Calculated properties

4H-silicon carbide, vanadium substitutional on carbon, 4H, C k site, +3 charge state, off-center V, resembling a vacancy–interstitial pair | r²SCAN + T-matrix (remark: not checked against measurements; the defect's scattering is probably a little low; a weak resonance can come from the cell's size) | resonance frequency for phonon scattering 4.5 THz